DFT results

We ran Tersoff (force field) on wurtzite Si₀.₅Ge₀.₅ in P6₃mc (ε_biax = +3.6% in the (0001) plane) and found that its strain energy E_s is 32.35 meV atom⁻¹ and its average in-plane normal stress (+ tensile, − compressive) is 6.386 GPa. We ran PET-MAD-S 1.6 (machine-learned potential) on fluorite CaF₂ (-3% equibiaxial strain in (001), other strain components zero) and found that its strain energy E_s is 16.60 meV atom⁻¹ and its average in-plane normal stress (+ tensile, − compressive) is -7.087 GPa. When HfSiC₂ in P4̄m2 (ε_biax = -0.75% in the (001) plane) is calculated with DFT (r2SCAN), the strain energy E_s is 1.378 meV atom⁻¹ and the average in-plane normal stress (+ tensile, − compressive) is -2.226 GPa. When rhombohedral Sb in R-3m (+2% biaxial strain in the (0001) plane) is calculated with DFT (PBE), the strain energy E_s is 7.303 meV atom⁻¹ and the average in-plane normal stress (+ tensile, − compressive) is 1.743 GPa.